PET-OMAD-S (machine-learned potential) gives AgAlGeS₄ (#82) a lowest zone-centre optic mode frequency (negative when imaginary) of 61.44 cm⁻¹.
DFT-HSE06 gives CaAuSb (#186) a bulk modulus of 46 GPa.
PET-OMAD-S (machine-learned potential) predicts that Pb3Mg2S5 (R-3m) has a bulk modulus of 62 GPa.
PET-MAD-S 1.6 (machine-learned potential) gives MoNb₂Al₉ (#69) a bulk modulus of 124 GPa.
DFT (LDA) gives NbPd₂Zn (#69) (constrained to the VPd₂Zn lattice) a calculated bandgap of 0.00 eV.
optPBE-vdW predicts that HfSn2 (Cmcm) (-2.25% biaxial strain in the (001) plane) has an atomic volume of 22.9 Å^3/atom.
DFT-PBEsol gives orthorhombic NiGe (Pnma) an electronic DOS in a window of about ±0.2 eV centered on the Fermi energy of 0.300 states/eV per atom.
MACE-MPA-0 (machine-learned potential) predicts that ZnPbF6 (R-3) (+1% uniaxial strain along [1-100]) has a ΔE vs. the undeformed cell of 0.227 meV/atom and a σ (uniaxial, tension positive) of 0.482 GPa.
DFT-HSE06 predicts that NiPdZn₂As₂ (#115) (under uniaxial strain of -1.5% in the [100] direction) has a calculated bandgap of 0.00 eV.
DFT-PBEsol predicts that HfZrCSi (Pmn21) (remark: without LO-TO splitting) has a highest optical phonon frequency at Γ of 548 cm⁻¹.
DFT-PBEsol predicts that Au₃VSe₄ (#215) ((110)-plane biaxial strain: +0.75%) has a ΔE vs. the undeformed cell of 0.525 meV/atom and a mean biaxial stress (tension positive) of 0.425 GPa.
DD-r2SCANH gives FrBa₂F₅ (#139) a calculated bandgap of 10.46 eV.
SevenNet-l3i5 (machine-learned potential) gives In₄Sb₃P (#8) (under uniaxial strain of +1% in the [001] direction) a lowest zone-centre optic mode frequency (negative when imaginary) of 32.45 cm⁻¹.
DFT-r2SCAN predicts that Co₂RuSi₂ (#139) has a lattice parameter along the a axis of 3.480 Å, a lattice parameter c of 9.994 Å, a density of 7.547 g cm⁻³, an average nearest-neighbor distance of 2.302 Å, a shortest Co nearest-neighbour distance of 2.198 Å and a distance from cobalt to the furthest atom in its first coordination sphere of 2.461 Å.
SCAN gives Sn₃Sb₂ (#164) a formation enthalpy of 0.14 eV/atom.
DFT-r2SCAN gives Ba₅SrTe₂Se₄ (#12) a lowest zone-centre optic mode frequency (negative when imaginary) of 50.16 cm⁻¹.